hybrid DFT (HSE06) predicts that cubic Na3TeF (space group Pm-3m, No. 221) (-2.4% biaxial strain parallel to (001), zero out-of-plane strain) has a mean distance to the nearest neighbour of 2.488 Å, a shortest distance from Te to its first shell of neighbours of 3.234 Å and a longest distance from Te to its first shell of neighbours of 3.274 Å.

DFT (r2SCAN) predicts that orthorhombic Hf3C (space group Immm, No. 71) (with the lattice vectors of Ti3C) has a mean distance to the nearest neighbour of 2.120 Å and a mean distance from the Hf site to its 2 nearest neighbours of 2.131 Å.